First-principles data

Q: What does DFT-PBE give for zirconium monosilicide [Pnma]?
A: The ρ_calc is 5.59 g/cm^3, the decomposition energy (negative if stable) is -89 meV per atom, the cohesive energy per atom is 6.32 eV per atom and the D(E_F) is 0.30 per eV per atom.
Measurements on ZrSi (phase not stated) find a density of 5.56 g/cm³ (X-ray).

Q: What does DFT-r2SCAN give for Cu3AsSe4 [I-42m]?
A: The ρ_calc is 5.64 g/cm^3, the decomposition energy (negative if stable) is -17 meV per atom, the cohesive energy per atom is 3.28 eV per atom and the D(E_F) is 0.23 per eV per atom.
As measured, it has a density of 5.61 g/cm³.

Task: estimate the DFT-r2SCAN result for Hg3Al6S11 [P1].
Answer: ρ_calc 4.00 g/cm^3, decomposition energy (negative if stable) 38 meV per atom and cohesive energy per atom 3.74 eV per atom

Q: What does r2SCAN+U give for vanadium(IV) oxide [I4/mmm]?
A: The ρ_calc is 2.47 g/cm^3.
Measurements on VO2 (monoclinic, P21/c) find a density of 4.65 g/cm³ (X-ray density).